Simulation summary

Calculations on Ga4Sb2S9 [P-3c1] with perturbation theory (r²SCAN) yield an AMSET input high-frequency relative permittivity of 12.4.
With perturbation theory (r²SCAN), we obtain for Cd2ZnTe3 [Cc] (temperature: 900, bands: hse06, carriers: holes, doping: 19) an AMSET input high-frequency relative permittivity of 7.6.
With perturbation theory (r²SCAN), we obtain for Zn<sub>3</sub>LaAs<sub>3</sub> [Pnma] an AMSET input high-frequency relative permittivity of 15.3.
Calculations on AgK<sub>2</sub>P [Cmcm] with perturbation theory (r²SCAN) yield an AMSET input high-frequency relative permittivity of 5.9.
Calculations on Sn<sub>2</sub>CdMgP<sub>4</sub> [I-4] (temperature: 600, bands: hse06, carriers: electrons, doping: 19) with perturbation theory (r²SCAN) yield an AMSET input high-frequency relative permittivity of 9.2.
With perturbation theory (r²SCAN), we obtain for GaCdCuS<sub>3</sub> [Cm] an AMSET input high-frequency relative permittivity of 7.1.
Calculations on BaV<sub>2</sub>O<sub>6</sub> (barium metavanadate) [Pbcn] with perturbation theory (r²SCAN) yield an AMSET input high-frequency relative permittivity of 4.7.
With perturbation theory (r²SCAN), we obtain for pyrite-type CdSe<sub>2</sub> an AMSET input high-frequency relative permittivity of 8.9.
Calculations on ThOTe [P4/nmm] (temperature: 600, bands: hse06, carriers: holes, doping: 19) with perturbation theory (r²SCAN) yield an AMSET input high-frequency relative permittivity of 9.8.
With perturbation theory (r²SCAN), we obtain for ZnIn2GeN4 [I-42m] an AMSET input high-frequency relative permittivity of 7.0.
With perturbation theory (r²SCAN), we obtain for MgTe (magnesium telluride) [F-43m] an AMSET input high-frequency relative permittivity of 5.0.
Calculations on Sn<sub>2</sub>Cd<sub>2</sub>SbP<sub>3</sub> [C2] with perturbation theory (r²SCAN) yield an AMSET input high-frequency relative permittivity of 12.5.
With perturbation theory (r²SCAN), we obtain for ZnBeO2 [I-42d] (temperature: 300, bands: hse06, carriers: electrons, doping: 19) an AMSET input high-frequency relative permittivity of 3.6.
Calculations on Ag<sub>2</sub>CaGeS<sub>4</sub> [P-42m] with perturbation theory (r²SCAN) yield an AMSET input high-frequency relative permittivity of 5.7.
With perturbation theory (r²SCAN), we obtain for MgZn4Se5 [I-4] (temperature: 900, bands: hse06, carriers: electrons, doping: 19) an AMSET input high-frequency relative permittivity of 5.9.
With perturbation theory (r²SCAN), we obtain for KGe (potassium monogermanide) [I4<sub>1</sub>/acd] an AMSET input high-frequency relative permittivity of 6.8.
Calculations on Hg<sub>2</sub>MgTe<sub>3</sub> [Imm2] (temperature: 600, bands: hse06, carriers: electrons, doping: 19) with perturbation theory (r²SCAN) yield an AMSET input high-frequency relative permittivity of 9.4.
With perturbation theory (r²SCAN), we obtain for Zn<sub>2</sub>GeS<sub>4</sub> [I-42m] an AMSET input high-frequency relative permittivity of 5.4.
With perturbation theory (r²SCAN), we obtain for AlCuTeS [Cc] an AMSET input high-frequency relative permittivity of 7.5.
Calculations on Sb<sub>2</sub>AsS<sub>2</sub> [C2/m] with perturbation theory (r²SCAN) yield an AMSET input high-frequency relative permittivity of 14.6.
With perturbation theory (r²SCAN), we obtain for Zn<sub>2</sub>TeSe [R3m] an AMSET input high-frequency relative permittivity of 7.2.
With perturbation theory (r²SCAN), we obtain for In<sub>2</sub>AsP [P-4m2] an AMSET input high-frequency relative permittivity of 11.0.
With perturbation theory (r²SCAN), we obtain for FeSbS [P21/c] an AMSET input high-frequency relative permittivity of 22.6.
Calculations on K<sub>4</sub>U<sub>5</sub>O<sub>21</sub>Te<sub>2</sub> [P-1] with perturbation theory (r²SCAN) yield an AMSET input high-frequency relative permittivity of 3.7.
Calculations on AgCsTe<sub>2</sub> [C2/m] with perturbation theory (r²SCAN) yield an AMSET input high-frequency relative permittivity of 8.6.
With perturbation theory (r²SCAN), we obtain for BaIn2As2 [P2/m] an AMSET input high-frequency relative permittivity of 12.1.
With perturbation theory (r²SCAN), we obtain for GaZnAgS<sub>3</sub> [I-42d] (temperature: 600, bands: hse06, carriers: electrons, doping: 19) an AMSET input high-frequency relative permittivity of 6.0.
With perturbation theory (r²SCAN), we obtain for La<sub>2</sub>GeCl<sub>2</sub> [P-3m1] an AMSET input high-frequency relative permittivity of 9.8.
Calculations on NaZn2InTe4 [I-42m] with perturbation theory (r²SCAN) yield an AMSET input high-frequency relative permittivity of 7.1.
With perturbation theory (r²SCAN), we obtain for La3SbN2 [P21/m] (temperature: 600, bands: hse06, carriers: electrons, doping: 19) an AMSET input high-frequency relative permittivity of 10.1.
Calculations on ZnBa<sub>2</sub>S<sub>3</sub> [Pnma] with perturbation theory (r²SCAN) yield an AMSET input high-frequency relative permittivity of 5.0.
With perturbation theory (r²SCAN), we obtain for Cu<sub>2</sub>CaO<sub>4</sub> [I4<sub>1</sub>/a] an AMSET input high-frequency relative permittivity of 8.1.